First-principles data

With r2SCAN, we obtain for Cu3PO4 in I-42m, tetragonal a L* value of 42, a CIELAB red-green coordinate a* of 0.00, a b* of 0.00 and a colour coordinate C* (CIELAB) of 0.00.

With r2SCAN, we obtain for NbAgZn6 in P4/mmm, tetragonal a L* value of 77, a CIELAB red-green coordinate a* of -2, a b* of -1 and a colour coordinate C* (CIELAB) of 2.

Calculations on Y4Bi2SbAs in P2/m with r2SCAN+rVV10 yield a L* value of 67, a CIELAB red-green coordinate a* of 3, a b* of -1 and a colour coordinate C* (CIELAB) of 3.

Calculations on Sr3Ag2As4 in C2/m, monoclinic with r2SCAN+rVV10 yield a L* value of 70, a CIELAB red-green coordinate a* of -1, a b* of -1 and a colour coordinate C* (CIELAB) of 2.

Calculations on YPdPt2Ge2 in P-3m1 with r2SCAN yield a L* value of 79, a CIELAB red-green coordinate a* of 3, a b* of 15 and a colour coordinate C* (CIELAB) of 15.

Calculations on La4SI5 in C2/m, monoclinic with r2SCAN+rVV10 yield a L* value of 55, a CIELAB red-green coordinate a* of 7, a b* of 21 and a colour coordinate C* (CIELAB) of 22.

With r2SCAN, we obtain for YNi3Si in P4mm, tetragonal a L* value of 83, a CIELAB red-green coordinate a* of 0.00, a b* of 4 and a colour coordinate C* (CIELAB) of 4.

With r2SCAN, we obtain for Ag2Ga3Al4 in C2/m, monoclinic a L* value of 92, a CIELAB red-green coordinate a* of 1, a b* of -1 and a colour coordinate C* (CIELAB) of 2.

With r2SCAN, we obtain for Li4BaAg2 in P4_2/mnm, tetragonal a L* value of 89, a CIELAB red-green coordinate a* of -2, a b* of 16 and a colour coordinate C* (CIELAB) of 16.

With r2SCAN, we obtain for ScAg3Au in Cm, monoclinic a L* value of 80, a CIELAB red-green coordinate a* of -1, a b* of 4 and a colour coordinate C* (CIELAB) of 5.

Calculations on La4C2S in R-3m, rhombohedral with r2SCAN+rVV10 yield a L* value of 71, a CIELAB red-green coordinate a* of -8, a b* of 11 and a colour coordinate C* (CIELAB) of 13.

Calculations on Ru2AgZn9 in P4/mmm, tetragonal with r2SCAN yield a L* value of 80, a CIELAB red-green coordinate a* of 1, a b* of 8 and a colour coordinate C* (CIELAB) of 8.

Calculations on TiNbFe2 in P4/mmm with r2SCAN yield a L* value of 77, a CIELAB red-green coordinate a* of 0.00, a b* of 0.00 and a colour coordinate C* (CIELAB) of 0.00.

Calculations on NdRu2Si2 in I4/mmm, tetragonal with r2SCAN yield a L* value of 75, a CIELAB red-green coordinate a* of -4, a b* of 11 and a colour coordinate C* (CIELAB) of 12.

With r2SCAN, we obtain for MgHfPd4Zn2 in P4/mmm, tetragonal a L* value of 73, a CIELAB red-green coordinate a* of 6, a b* of 5 and a colour coordinate C* (CIELAB) of 8.

With r2SCAN, we obtain for Hf2TiNi2 in Immm, orthorhombic a L* value of 81, a CIELAB red-green coordinate a* of 2, a b* of 5 and a colour coordinate C* (CIELAB) of 6.

Calculations on SrAg2Au in R3m, rhombohedral with r2SCAN yield a L* value of 84, a CIELAB red-green coordinate a* of -1, a b* of 7 and a colour coordinate C* (CIELAB) of 7.

Calculations on V4Mn5Al in P4/mmm, tetragonal with r2SCAN yield a L* value of 74, a CIELAB red-green coordinate a* of 1, a b* of 0.00 and a colour coordinate C* (CIELAB) of 1.

With r2SCAN, we obtain for MgPd5Au6 in Immm, orthorhombic a L* value of 80, a CIELAB red-green coordinate a* of 1, a b* of 5 and a colour coordinate C* (CIELAB) of 5.

With r2SCAN, we obtain for BaRh2Si2 in I4/mmm a L* value of 71, a CIELAB red-green coordinate a* of 6, a b* of 2 and a colour coordinate C* (CIELAB) of 7.

Calculations on SrNiBi2 in P4/nmm, tetragonal with r2SCAN+rVV10 yield a L* value of 76, a CIELAB red-green coordinate a* of 9, a b* of 8 and a colour coordinate C* (CIELAB) of 12.

Calculations on Sr2Pd12Cu5 in R-3m, rhombohedral with r2SCAN yield a L* value of 77, a CIELAB red-green coordinate a* of 3, a b* of 2 and a colour coordinate C* (CIELAB) of 3.

With r2SCAN, we obtain for AgAu5Zn2 in Immm a L* value of 89, a CIELAB red-green coordinate a* of -2, a b* of 12 and a colour coordinate C* (CIELAB) of 12.

With r2SCAN, we obtain for Nb3Ni2 in I4/mmm, tetragonal a L* value of 81, a CIELAB red-green coordinate a* of -2, a b* of 1 and a colour coordinate C* (CIELAB) of 2.

With r2SCAN, we obtain for TaRh2Pt3 in Fddd, orthorhombic a L* value of 82, a CIELAB red-green coordinate a* of 2, a b* of 3 and a colour coordinate C* (CIELAB) of 3.

With r2SCAN+U, we obtain for CoO2 in Pbcn a L* value of 62, a CIELAB red-green coordinate a* of 3, a b* of -1 and a colour coordinate C* (CIELAB) of 3.

Calculations on Ti2Rh9Cu in P4/mmm, tetragonal with r2SCAN yield a L* value of 86, a CIELAB red-green coordinate a* of 1, a b* of 0.00 and a colour coordinate C* (CIELAB) of 1.

With r2SCAN, we obtain for NbZn3Al3 in R-3m a L* value of 70, a CIELAB red-green coordinate a* of 0.00, a b* of -4 and a colour coordinate C* (CIELAB) of 4.

Calculations on YRh4Sn6 in I-42m, tetragonal with r2SCAN yield a L* value of 76, a CIELAB red-green coordinate a* of -1, a b* of -3 and a colour coordinate C* (CIELAB) of 3.

With r2SCAN, we obtain for Ba3Cu2Al9 in Immm a L* value of 81, a CIELAB red-green coordinate a* of -1, a b* of -2 and a colour coordinate C* (CIELAB) of 2.

Calculations on GaSnBiTe in R3m, rhombohedral with r2SCAN+rVV10 yield a L* value of 71, a CIELAB red-green coordinate a* of 1, a b* of -3 and a colour coordinate C* (CIELAB) of 3.

With r2SCAN, we obtain for YPd4In2Ga in R-3m, rhombohedral a L* value of 74, a CIELAB red-green coordinate a* of -1, a b* of 4 and a colour coordinate C* (CIELAB) of 4.